Task: estimate the r²SCAN result for an ordered alloy with Se on 1 of 16 Ge sites in Ge [Fd-3m] (neutral Ge15Se cell of symmetry F-43m, in shear on (111) along [11-2], other stresses relaxed) (remark: past the peak, where the crystal may have given way).
Answer: d(Ge–Ge) (most elongated Ge–Ge bond, shear strain γ = 36.8%) 2.617 Å